DFT results

CH$_{3}$CH$_{2}$OH(a) → CH$_{3}$CH$_{2}$O(a) + H(a) on the Mo(110) surface with a preadsorbed bromine density of 5.3 atoms/nm², 1.12 nm² cell by harmonic transition-state theory on rev-vdW-DF2 (remark: this method missed its lab check on clean surfaces' barriers; the layer rearranges into a higher form than its reference, and a lower one may exist; any barrier to entering the layer is left out) => log10 of the reaction probability per collision from the gas (300 °C, if the layer doesn't block it) -0.8
reaction Ru(EtCp)(dmpd)* → Ru(dmpd)* + (EtCp)* on Ru(0001) precovered with 7.5 O per nm², 1.59 nm² cell, dmpd: 2,4-dimethylpentadienyl by harmonic transition-state theory on r2SCAN+rVV10//rev-vdW-DF2 (remark: the same calculation in rev-vdW-DF2 missed its lab check on clean surfaces' barriers; any barrier to entering the layer is left out; DFT didn't follow the whole path; may be too fast, as any rise to the separated fragments isn't counted) => log10 of the reaction probability per collision from the gas (300 °C, if the layer doesn't block it) -3.4
the reaction Ir(MeCp)(chd)* → Ir(cyclo[C(CH2)CHCHCHCH])(chd)* + H* on Ir(111) precovered with 7.4 O per nm², 1.61 nm² cell, chd: 1,3-cyclohexadiene by harmonic transition-state theory on rev-vdW-DF2 (remark: this method missed its lab check on clean surfaces' barriers; the barrier may be too high, as the path starts above the reactants' lowest state; any barrier to entering the layer is left out; may be too fast, as any rise to the separated fragments isn't counted) => log10 of the reaction probability per collision from the gas (300 °C, if the layer doesn't block it) -5.2
the reaction Cu(hfac)2* → Cu(CF3C(O)CC(CF3)O)(hfac)* + H* on Al-terminated θ-CuAl2(001) precovered with 2.7 CH3 per nm², 1.83 nm² cell, hfac: hexafluoroacetylacetonate by harmonic transition-state theory on r2SCAN+rVV10//rev-vdW-DF2 (remark: the same calculation in rev-vdW-DF2 missed its lab check on clean surfaces' barriers; the barrier may be too high, as the path starts above the reactants' lowest state; the surface itself rearranges; may be too fast, as any rise to the separated fragments isn't counted) => log10 of the reaction probability per collision from the gas (300 °C, if the layer doesn't block it) 0.0
dissociation of adsorbed Rh(CH$_{2}$CHCH$_{2}$)$_{3}$ to adsorbed Rh(CH$_{2}$CHCH$_{2}$)$_{2}$ and CH$_{2}$CHCH$_{2}$ on the Rh(111) surface with NH preadsorbed at a coverage of 5.7 nm⁻², 1.57 nm² cell by harmonic transition-state theory on RPBE//rev-vdW-DF2 (remark: any barrier to entering the layer is left out; no saddle, and the path may rise further; may be too fast, as any rise to the separated fragments isn't counted) => log10 of the reaction probability per collision from the gas (300 °C, if the layer doesn't block it) -20.6